Simulation summary

According to HSE06, MgPtTeO6 (P6322) has a calculated energy band gap of 3.9 eV.
At the HSE06 level, ordered BaTe1.5Se1.5 (Cm, monoclinic) shows a calculated energy band gap of 1.7 eV.
According to r2SCAN, CsGdCo4Si4 (P4/mmm) has a calculated energy band gap of 0.0 eV.
At the r²SCAN+rVV10 level, Cu3 La1 (Cmcm, orthorhombic) shows a calculated energy band gap of 0.0 eV.
At the HSE06 level, B3 Be1 O7 Sc1 (C2221, orthorhombic) shows a calculated energy band gap of 6.2 eV.
At the r2SCAN level, CaZrN2 (C2/c) shows a calculated energy band gap of 0.7 eV.
At the GW (G0W0@r²SCAN) level, K2Pd3HfSe6 (R-3m) (start: r²SCAN) shows a calculated energy band gap of 1.4 eV.
According to r²SCAN+rVV10, Bi1 Rb1 Ti2 W5 (P4/nmm, tetragonal) has a calculated energy band gap of 0.0 eV.
According to HSE06, Li1 O4 Si1 Tl1 (Pnma, orthorhombic) has a calculated energy band gap of 3.1 eV.
According to HSE06, ferroelectric LiTaO3 has a calculated energy band gap of 5.4 eV. Experimentally, it has a band gap of 4.6 eV.
At the r2SCAN level, Hf2TiOs2Pd2 (I4/mmm) shows a calculated energy band gap of 0.0 eV.
According to HSE06, Lu1 O6 Sc1 Sr3 (C2, monoclinic) has a calculated energy band gap of 5.2 eV.
According to HSE06, Ge2 In2 S5 (P-3m1, trigonal) has a calculated energy band gap of 0.9 eV.
According to HSE06, Cs1 Cu2 S2 Ta1 Te2 (Ama2, orthorhombic) has a calculated energy band gap of 2.2 eV.
According to HSE06, BeS (R3m) has a calculated energy band gap of 4.7 eV. Experiment gives BeS (F-43m) a band gap of 5.5 eV.
According to r2SCAN, Cu3 Mg2 Pt1 (R-3m, rhombohedral) has a calculated energy band gap of 0.0 eV.
At the HSE06 level, Cu2 Li1 Se4 Ta1 (P-42m, tetragonal) shows a calculated energy band gap of 2.4 eV.
At the r2SCAN level, La4 O7 (Iba2, orthorhombic) shows a calculated energy band gap of 3.8 eV.
At the HSE06 level, Ba4 Ce3 Hf1 O12 (R-3c, rhombohedral) shows a calculated energy band gap of 4.4 eV.
At the HSE06 level, Au1 O4 Sc1 Zn2 (P-3m1, trigonal) shows a calculated energy band gap of 2.2 eV.
According to HSE06, MoCd7As15Se (P1) has a calculated energy band gap of 0.1 eV.
At the HSE06 level, Sr2Ni2ScO4Cl2F (Cmcm) shows a calculated energy band gap of 4.3 eV.
At the HSE06 level, Bi2 Ge1 O5 (Cmc21, orthorhombic) shows a calculated energy band gap of 3.9 eV. In the lab, Bi2 Ge1 O5 (orthorhombic, Cmc21) shows an optical gap of 3.35 eV (powder, nanostructure, from absorption edge near 370 nm, nanosheet microflowers, UV-vis diffuse reflectance).
According to HSE06, B1 Ga7 N8 (Cm, monoclinic) has a calculated energy band gap of 3.4 eV.
According to r2SCAN, ordered In0.25Al0.75Sb (Pmc21, orthorhombic) has a calculated energy band gap of 1.1 eV.
At the HSE06 level, Al1 As1 Be1 S4 Zn3 (P1, triclinic) shows a calculated energy band gap of 3.4 eV.
At the HSE06 level, Ag16 Ga1 Gd1 Ge7 Hg7 Se16 Te16 (P2, monoclinic) shows a calculated energy band gap of 0.6 eV.
At the PBEsol level, Cs1 N5 Zr4 (R-3m, rhombohedral) shows a calculated energy band gap of 0.0 eV.
According to HSE06, ordered Sr1.25Ca0.75Nb2SiO7 (P1, triclinic) has a calculated energy band gap of 2.1 eV.
At the HSE06 level, C6 Cs1 N6 Ru1 Sc1 (F-43m, cubic) shows a calculated energy band gap of 4.2 eV.
At the HSE06 level, ordered Ge0.2Si0.8C (I-4, tetragonal) shows a calculated energy band gap of 2.3 eV.
At the r²SCANh level, In3Ga27Sn2O48 (P1) shows a calculated energy band gap of 0.7 eV.